formula & symmetry & system & theory & remark & result \\
\hline
Cu₂HgSiS₂TeSe & #1 & biaxially strained by -3% in the (001) plane & DFT (PBEsol) & - & volume 21 Å³/atom \\
YbPt & #221 & (111) biaxial strain, ε_∥ = +2.4%, ε_⊥ = 0 & HSE06 hybrid DFT & - & calculated band gap 0.0 eV \\
Ti₃NbC₃ & #63 & - & SOGGA & - & energy of formation -0.8 eV/atom \\
Ba₂LaAcO₄Cl₂ & #38 & - & HSE06 hybrid DFT & - & volume 24 Å³/atom \\
NaNbO₃ & #99 & sheared by +5.4% between the [001] and [110] axes & DFT-LDA & doubtful & hole mass (harmonic mean over directions) 1.570 m_e \\
Mg₄Rh₂CoAu & #166 & - & DFT (PBEsol) & - & density of states within about 0.2 eV of the Fermi level 0.627 states/eV per atom; spin polarisation near the Fermi level -63.08 %; largest spin moment on one atom 0.742 μB \\
InSb & Cmcm & -1% biaxial strain in the (010) plane & PET-MAD-S 1.6 (machine-learned potential) & - & energy relative to the unstrained cell 1.117 meV/atom; mean in-plane stress, positive in tension -0.713 GPa \\
Sb6AlN3As4 & R3m & - & DFT (PBEsol) & - & density of states within about 0.4 eV of the Fermi level 0.256 states/eV per atom \\
rutile-type SiO₂ & - & - & MACE-MPA-0+D3(BJ) (machine-learned potential) & - & energy relative to the P1 structure 37.83 meV/atom \\
SiH3Cl & Cmc21 & at 1 GPa & DFT-LDA & - & calculated smallest direct gap 5.064 eV \\
Co₄CN & #43 & - & PET-OMat-S (machine-learned potential) & - & volume 9 Å³/atom \\
Mn₇Pd₉ & #139 & at a pressure of 12 GPa & BEEF-vdW & not the ground state & net moment 1.9 μB/atom \\